Computed values

r²SCAN predicts that C6 Cs2 N6 Ru1 Zn1 (Fm$\bar{3}$m, no. 225) has a nearest neighbours (C–N) of 1.17 Å, a nearest neighbours (Ru–C) of 2.01 Å, a nearest neighbours (Zn–N) of 2.12 Å and a nearest neighbours (Cs–N) of 3.79 Å.
r2SCAN+rVV10 predicts that Ag2 Sb2 Sr1 (I4/mmm, no. 139) has a nearest neighbours (Ag–Sb) of 2.81 Å and a nearest neighbours (Sr–Sb) of 3.56 Å.
r²SCAN predicts that Al1 Nb12 Zn3 (Pmmm, no. 47) has a nearest neighbours (Nb–Nb) of 2.55 Å, a nearest neighbours (Nb–Zn) of 2.87 Å and a nearest neighbours (Nb–Al) of 2.88 Å.
r²SCAN gives Bi1 Ca6 O8 (Fm$\bar{3}$m, no. 225) a nearest neighbours (Bi–O) of 2.24 Å and a nearest neighbours (Ca–O) of 2.41 Å.
r²SCAN predicts that Hg5O4Cl2 (Ibam) has a nearest neighbours (Hg–O) of 2.04 Å and a nearest neighbours (Hg–Cl) of 2.95 Å.
r2SCAN+U gives Cr2 Mn1 O8 Sr1 (P$\bar{3}$m1, no. 164) a nearest neighbours (Cr–O) of 1.62 Å, a nearest neighbours (Mn–O) of 2.10 Å and a nearest neighbours (Sr–O) of 2.61 Å.
r2SCAN+rVV10 predicts that Sr2CaAlO (P4/mmm) has a nearest neighbours (Ca–O) of 2.33 Å, a nearest neighbours (Sr–O) of 2.62 Å and a nearest neighbours (Sr–Al) of 3.51 Å.
r2SCAN+U gives K2 Np1 O6 Sn1 (Fm$\bar{3}$m, no. 225) a nearest neighbours (Np–O) of 2.06 Å, a nearest neighbours (Sn–O) of 2.07 Å and a nearest neighbours (K–O) of 2.92 Å.
r2SCAN+rVV10 gives Rb3La2ScTe6 (C2/m) a nearest neighbours (Sc–Te) of 3.00 Å, a nearest neighbours (La–Te) of 3.22 Å and a nearest neighbours (Rb–Te) of 3.58 Å.
r²SCAN gives Hg1 K3 N5 O11 (Pnma, no. 62) a nearest neighbours (N–O) of 1.24 Å, a nearest neighbours (Hg–O) of 2.48 Å and a nearest neighbours (K–O) of 2.71 Å.
r2SCAN+rVV10 predicts that neodymium diantimonide (Cmce, no. 64) has a nearest neighbours (Sb–Sb) of 2.82 Å and a nearest neighbours (Nd–Sb) of 3.15 Å.
r2SCAN+rVV10 predicts that ordered Sr$_{0.5}$Ca$_{2.5}$Sb$_2$ (C2/m, no. 12) has a nearest neighbours (Ca–Sb) of 3.03 Å and a nearest neighbours (Sr–Sb) of 3.32 Å.